According to PET-OMAD-S+D3(BJ) (machine-learned potential), NS2O (P-1) has a cell volume per atom of 17 Å^3/atom.
At the PET-OMat-S (machine-learned potential) level, IrNiGe2 (Pmc21) (remark: without LO-TO splitting) shows a highest-frequency Γ mode without LO–TO splitting of 259 cm⁻¹.
According to TASK, MgInGaTe2S2 (P1) (remark: doubtful) has an electron effective mass m* of 0.36 m_0.
At the TM level, SrSnN (P4/nmm) shows a D(E) averaged from about 0.2 eV below to about 0.2 eV above E_F of 0.199 states/eV per atom.
According to GGA-PBEsol, Cs3Ga3Sb2AsH3 (R3) has a bulk elastic modulus of 29 GPa.
At the HSE level, Sn2Si7C (R3m) (-1.5% biaxial strain in the (0001) plane) shows a cell volume per atom of 20 Å^3/atom.
According to LDA, HfTe (Pnma) has a theoretical energy band gap of 0.0 eV.
At the HSE level, In3Ga3P5Bi (Cm) shows a cell volume per atom of 25 Å^3/atom.
At the LDA level, Cu2SiS3 (Cmc21) (ε = +2% along [100], all other strain components zero) shows a strain-induced change in total energy of 3.278 meV atom⁻¹ and an applied uniaxial stress (σ > 0 for tension) of 3.116 GPa.
According to r²SCAN, Sr2NiCu (R3m) (on the lattice of Sr2AuCu) has a mean nearest-neighbour (NN) spacing of 2.887 Å and an average Ni-site bond length (3 nearest neighbors) of 2.587 Å.
At the PET-OMAD-S (machine-learned potential) level, PbB2S4 (I422) shows a ΔH_f of -0.5 eV atom⁻¹.
According to GGA-PBEsol, Ba5In (P4/mmm) has a D(E) averaged from about 0.4 eV below to about 0.4 eV above E_F of 1.417 states/eV per atom and a highest phonon frequency at q = 0 for the cell used in the calculation of 98.27 cm⁻¹.
According to r²SCAN, ZrTe4 (P4/mcc) has a theoretical energy band gap of 0.0 eV.
According to GGA-PBEsol, Ti3Ag (Pm-3n) (biaxially strained by -3% in the (001) plane) (remark: without LO-TO splitting) has a highest-frequency Γ mode without LO–TO splitting of 318 cm⁻¹.
According to PET-MAD-S 1.6 (machine-learned potential), RaCu2Cl6 (Immm) (remark: without LO-TO splitting) has a highest-frequency Γ mode without LO–TO splitting of 344 cm⁻¹.
According to OFR2, WRu2Ag (Ama2) has a D(E) averaged from about 0.2 eV below to about 0.2 eV above E_F of 0.786 states/eV per atom.
At the PET-OMAD-S (machine-learned potential) level, Lu4O (Pm-3m) shows a Voigt–Reuss–Hill shear modulus of 36.78 GPa, a Hill-averaged Young's modulus of 94.46 GPa, an elastic stiffness c11 of 105.8 GPa, an elastic stiffness c12 of 56.55 GPa, an elastic stiffness c44 of 48.12 GPa and a ν_VRH of 0.284.
According to PET-OMat-S (machine-learned potential), CaNi4AsP2 (P4/mmm) has a cell volume per atom of 14 Å^3/atom.
According to SCAN0, ZnIn2SnN4 (I-4) has a theoretical energy band gap of 1.6 eV.
According to GGA-PBEsol, ordered HgS0.2Te0.8 (R3m) has a D(E) averaged from about 0.2 eV below to about 0.2 eV above E_F of 0.061 states/eV per atom, a Voigt–Reuss–Hill shear modulus of 13.59 GPa, a Hill-averaged Young's modulus of 36.96 GPa, an elastic stiffness c11 of 66.36 GPa, an elastic stiffness c12 of 33.99 GPa and an elastic stiffness c13 of 30.47 GPa.
According to GGA-PBEsol, ordered Mg0.5Zn0.5Se (R3m) (biaxially strained by -1.5% in the (0001) plane) has a lowest optical phonon frequency at Γ (imaginary shown as negative) of 48.11 cm⁻¹, an average lattice thermal conductivity at room temperature of 11.67 W/m-K, a lattice contribution to the thermal conductivity normal to the c axis at room temperature of 12.10 W/m-K, a c-axis component of the lattice thermal conductivity tensor at room temperature of 10.82 W/m-K and an orientation-averaged phonon thermal conductivity at room temperature for isotopically pure material of 12.22 W/m-K.
At the GGA-PBEsol level, Ca3PIBr2 (P4/mmm) (remark: without LO-TO splitting) shows a highest-frequency Γ mode without LO–TO splitting of 237 cm⁻¹.
At the LDA level, BaAs2B2O7 (R32) shows a relative permittivity ε_r (electronic contribution, averaged over directions) of 3.635, a n_∞ (orientational average) of 1.906 and an optical anisotropy Δn (n_e − n_o) of -0.129.
According to HISS, CsBrCl2 (R-3m) has a bulk elastic modulus of 10 GPa.